Simulation summary

H/Ge<sub>1</sub>Si<sub>1</sub>/H slab (ε = +1%, p<sub>s</sub> = 1.65×10¹³ cm⁻²) | VASP (PBE, rigid bands) | Stark shift of the gap 27 meV